First-principles data

Task: estimate the DFT-PBEsol result for La2PdPtGa4Al8 in I4/mmm.
Answer: formation energy -0.68 eV/atom

Q: What does r2SCAN+rVV10 give for GeSSe in P6$_{3}$mc?
A: The formation energy is -0.24 eV/atom.